crystal  system  functional  remark  length of the Si-H bond, charge 0 [Å]  ν̃_harm(Si-H), charge state 0 [cm-1]  anharmonic Si-H stretch wavenumber, charge state 0 [cm-1]  harmonic Si–D stretching frequency, charge state 0 [cm-1]  anharmonic ν(Si-D), q = 0 [cm-1]
regular Si-Si bond with added H and OH near the interface of SiO2 on Si(001)  0.2 Å into the a-SiO2 from interface 2  r2SCAN  one site in one model; its depth differs with its charge; this method missed its lab check  1.461  2368  2314  1704  1676